Calculated properties

With r²SCAN+rVV10, we obtain for a top In atom (originally bonded to 6 F) carrying 1 THF on InF3(01-12) (1.17 nm² cell) a q_Bader(In) of 2.22 e, a total Bader charge of the ligands of 0.12 e, an outward movement of the In atom of 0.07 angstrom, a shortest bond distance from the In atom to the surface of 2.04 angstrom and a residual coordination number of the In atom to the surface of 5.